formula, case, method, remark, quadrupole coupling C_Q of ⁷¹Ga [MHz]
InGaZnO4 with an amorphous structure, "Ga atom (bonded to 4 O; 2.38 Å from the defect) at interstitial H (charge +1; as a hydroxyl; nearest metals Ga at 2.4 Å, Ga at 2.5 Å, In at 2.5 Å, In at 2.6 Å and Zn at 3.3 Å)", HSE06 on r2SCAN geometries, such values missed their lab check; a learned potential made the glass, -11.6